formula & symmetry & case & method & remark & result \\
\hline
Mn₂La₂O₃Se₂(100) surface & I4/mmm, #139 & d_slab = 4.0 Å & GGA-PBEsol & not the ground state & ⟨dNN⟩ 2.289 Å; slab thickness d between the centres of the outermost atoms 4.163 Å; shortest interatomic distance 2.020 Å \\
TiHf₃As₄(112̄0) surface & P3m1, #156 & d_slab = 5.6 Å & GGA-PBEsol & - & E_surf 1.7 J m⁻² \\
ZnBeS₂ & I4̄2d, #122 & neutral vacancy on the zinc sublattice, cell size N_atoms = 32 & r²SCAN & - & cell spin magnetic moment 1.998 μ_B; largest local magnetic moment (spin contribution) 0.304 μ_B \\
C14 Os₂Yb & - & neutral vacancy on the osmium sublattice (12-fold site), 36-atom cell, Yb-rich growth conditions & GGA-PBEsol & - & formation enthalpy 1.8 eV \\
CdPbSrO₂Cl₂ & Cm, #8 & selenium-for-chlorine substitution (next to 2 Cd and 2 Sr), on 1 of 8 sublattice sites & HISS & - & computed widest band gap in the vicinity of the Fermi level 2.732 eV; computed HOMO-LUMO gap 1.336 eV; cell spin magnetic moment 1 μ_B; largest local magnetic moment (spin contribution) 0.526 μ_B \\
InBi₃Se₆ & P2₁/m, #11 & bromine-for-selenium substitution (site 2 of 6), on 1 of 24 sublattice sites & r2SCAN+D3(BJ)-ATM & doubtful & substitutional energy -0.5 eV \\
AlCuPtIr & F4̄3m, #216 & palladium-for-platinum substitution, on 1 of 8 sublattice sites & r2SCAN+rVV10 & - & electronic DOS in a window of about ±0.4 eV centered on the Fermi energy 0.376 states/eV per atom \\
Ni₂PdPt(112̄0) surface & R3m, #160 & d_slab = 5.3 Å & GGA-PBEsol & - & total magnetic moment per atom 0.6 μ_B/atom \\
PdIr₂Zr & P4/mmm, #123 & - & HSEsol & - & electronic DOS in a window of about ±0.4 eV centered on the Fermi energy 0.518 states/eV per atom \\
dilead trioxide (Pb₂O₃) & Pnma, #62 & (001) facet, d_slab = 8.8 Å & GGA-PBEsol & - & ionization energy 5.2 eV \\
Ga₂Cu₂LaMg(112̄0) surface & P3̄m1, #164 & d_slab = 8.5 Å & r²SCAN & - & electronic DOS in a window of about ±0.2 eV centered on the Fermi energy 0.710 states/eV per atom \\
PdPt₅Te₁₂ & C2/m, #12 & chlorine-for-tellurium substitution (site 1 of 4), on 1 of 24 sublattice sites & optB88-vdW & - & electronic DOS in a window of about ±0.4 eV centered on the Fermi energy 0.394 states/eV per atom \\